Simulation summary

SrMgPdGe₂ (I4̄m2, #119), +1.5% shear strain between [100] and [001] | r²SCAN | lowest optical-branch frequency at the BZ center (negative for an imaginary mode) 85.76 cm⁻¹